DFT results

HSE06 predicts that a Sn dopant on a Si site (Sn(Si)) (site 3 of 5) in Ge2Si5 (C2/m, no. 12) (1 in every 30 substituted) has a calculated largest eigenvalue gap in the neighborhood of the Fermi level of 1.036 eV and a calculated energy gap between occupied and unoccupied states of 1.036 eV.

r²SCAN gives magnesium sulfide (P4_2/mnm, no. 136) a bulk modulus B0 of 56 GPa. In experiments on MgS (Fm-3m), the bulk modulus is 78.9 GPa.

DD-RSH-CAM gives Al4GaN5 (Cm, no. 8) a calculated largest eigenvalue gap in the neighborhood of the Fermi level of 5.398 eV and a calculated energy gap between occupied and unoccupied states of 5.398 eV.

SevenNet-0 (machine-learned potential) gives Zr3B4 (Immm, no. 71) a V/N of 12 Å³/atom.